compound  space group  system  functional  remark  log₁₀ K_pair at 100 °C (dilute-limit equilibrium ratio of pair concentration to the product of isolated-solute concentrations, all per host atom)  log₁₀ K_pair at 400 °C (dilute-limit equilibrium ratio of pair concentration to the product of isolated-solute concentrations, all per host atom)
molybdenum  Im3̄m  interstitial B paired with Ti substituting for Mo, 108-site supercell  PBEsol on rescaled r²SCAN geometries  not checked against measurements; the interaction reaches far, so further shells and periodic images may matter; only an order of magnitude, with no vibrational entropy  2.0  1.6